Simulation summary

a-SiO₂ slab with 4.1 surface OH per nm², tricarbonyl(1,3-cyclohexadiene)ruthenium adsorbed on a full inhibitor layer of bis(dimethylamino)dimethylsilane (bound by SiMe2(NMe2)2 + H* → SiC4H12N* + C2H7N; 2.1 per nm²), less one molecule per cell,, 1.45 nm² surface unit cell, gas-phase pressure of 10 Pa | transition-state theory on r²SCAN+rVV10 (remark: not checked against measurements; one patch of a glass that a learned potential made; the reference layer relaxed to a lower form; the slab has a lower form; with estimated vibrations) | log10 of the equilibrium fractional coverage by the intact molecule, ignoring reactions (250 °C): -8.2